compound & system & method & r$_{rms}$ of the orbital vacated on vertical ionisation [angstrom] \\
\hline
gaseous Al(CF3) & name: (trifluoromethyl)aluminium & ωB97M-V//ωB97X-D3(BJ) & 1.9 \\
gaseous Hf(SiMe3)(OMe)3 & name: trimethoxo(trimethylsilyl)hafnium & ωB97M-V//ωB97X-D3(BJ) & 1.9 \\
gaseous SiEtF & name: ethylfluorosilicon & ωB97M-V//ωB97X-D3(BJ) & 1.7 \\
gaseous RuI(CO)4 & name: tetracarbonyliodoruthenium & ωB97M-V//ωB97X-D3(BJ) & 2.0 \\
gaseous Ta(SiH3)F4 & name: tetrafluoro(silyl)tantalum & ωB97M-V//ωB97X-D3(BJ) & 1.7 \\
gaseous SnH(CF3) & name: hydrido(trifluoromethyl)tin & ωB97M-V//ωB97X-D3(BJ) & 1.9 \\
gaseous SiMe2(NHSiMe3) & name: dimethyl(trimethylsilylamido)silicon & ωB97M-V//ωB97X-D3(BJ) & 1.8 \\
gaseous AlMe(SiH3) & name: methyl(silyl)aluminium & ωB97M-V//ωB97X-D3(BJ) & 2.0 \\